DFT results

[RPA@r2SCAN] palladium nickel silicide (PdNiSi2) (P4mm): formation energy from the elements = -0.35 eV/atom
[LAK] lead zinc oxide (PbZn7O8) (P3m1) (remark: doubtful: it includes the strain energy of another functional's geometry): formation energy from the elements = -1.67 eV/atom
[optB88-vdW] CuZnInO3 (P3m1) (remark: doubtful: it includes the strain energy of another functional's geometry): formation energy from the elements = -1.22 eV/atom
[MACE-MPA-0 (machine-learned potential)] zirconium vanadium selenide (ZrV2Se4) (Cm): formation energy from the elements = -0.92 eV/atom
[DFT-r2SCAN] strontium gold antimonide (SrAu4Sb4) (I4/m): formation energy from the elements = -0.30 eV/atom
[PET-MAD-S 1.6 (machine-learned potential)] barium lead chloride (BaPbCl4) (P4/mmm): formation energy from the elements = -2.19 eV/atom
[DFT-r2SCAN] Gd3AsO7 (C2221) (remark: doubtful: it includes the strain energy of another functional's geometry): formation energy from the elements = -3.10 eV/atom
[r2SCAN+rVV10] dinickel germanide (P-62m): formation energy from the elements = -0.27 eV/atom; vs experimental value: Ni2Ge (Pnma): formation enthalpy -111 kJ/mol
[DFT-r2SCAN] cesium strontium antimonide (CsSrSb) (P63/mmc): formation energy from the elements = -0.89 eV/atom
[DFT-r2SCAN] hafnium aluminum niobium nitride (HfAlNbN3) (P-3m1), ordered P-3m1 structure with 0% unlike-atom pairs: formation energy from the elements = -1.40 eV/atom
[DFT-PBEsol] Si7GeSn6 (Imm2): formation energy from the elements = 0.13 eV/atom
[DFT-HSE06] Ga5BP4Sb2 (P3m1) (remark: doubtful: it includes the strain energy of another functional's geometry): formation energy from the elements = -0.11 eV/atom
[PET-OMat-S (machine-learned potential)] Pd4Cu3Sn2 (C2/m): formation energy from the elements = -0.34 eV/atom
[HSE06+D3(BJ)] ZrW3S5Te3 (P3m1) (remark: doubtful: it includes the strain energy of another functional's geometry): formation energy from the elements = -0.72 eV/atom
[DFT-PBEsol] titanium chromium sulfide (Ti4CrS4) (I4/m): formation energy from the elements = -1.33 eV/atom
[PET-OMat-S (machine-learned potential)] yttrium gallium selenide (Y3GaSe2) (C2/m): formation energy from the elements = -1.43 eV/atom
[DFT-r2SCAN] Y-Ti-Co compound YTi2Co2 (I4/mmm) (remark: doubtful: it includes the strain energy of another functional's geometry): formation energy from the elements = -0.21 eV/atom
[DFT-PBEsol] GePb5C5Sn (Pmm2): formation energy from the elements = 1.22 eV/atom
[PET-OMat-S (machine-learned potential)] ordered Cs0.5K0.5CaSb (P4mm): formation energy from the elements = -0.80 eV/atom
[SevenNet-l3i5 (machine-learned potential)] cobalt iridium silicide (CoIr2Si4) (C2/m): formation energy from the elements = -0.51 eV/atom
[PET-MAD-S 1.6 (machine-learned potential)] LaSnHfAs3 (P21/m): formation energy from the elements = -0.94 eV/atom
[DFT-PBEsol] Y-Cr-Ga compound YCr2Ga2 (I4/mmm): formation energy from the elements = -0.16 eV/atom
[DFT-PBEsol] Ta-Co compound TaCo5 (C2/m): formation energy from the elements = -0.08 eV/atom
[MACE-MPA-0 (machine-learned potential)] lanthanum chromium silicide (LaCrSi) (P4/nmm): formation energy from the elements = -0.35 eV/atom
[MACE-MPA-0 (machine-learned potential)] Pt-Ga-Sn compound Pt2GaSn (Fdd2): formation energy from the elements = -0.60 eV/atom
[DFT-r2SCAN] VHfS2Se2 (P-3m1) (remark: doubtful: it includes the strain energy of another functional's geometry): formation energy from the elements = -1.30 eV/atom
[DFT-PBEsol] Cd3Hg2ZnSe6 (P3m1): formation energy from the elements = -0.45 eV/atom
[DFT-r2SCAN] Cr-Cu compound CrCu5 (Cm) (remark: doubtful: it includes the strain energy of another functional's geometry): formation energy from the elements = 0.10 eV/atom
[DFT-PBEsol] cesium lithium chromium fluoride (Cs2LiCrF6) (P-3m1): formation energy from the elements = -2.85 eV/atom
[DFT-PBEsol] PbSn5S6 (C2/m): formation energy from the elements = -0.48 eV/atom
[DFT-r2SCAN] LuMg2La (Fm-3m): formation energy from the elements = -0.10 eV/atom
[DFT-PBEsol] Pb3Zn3S2Te4 (P4mm): formation energy from the elements = -0.20 eV/atom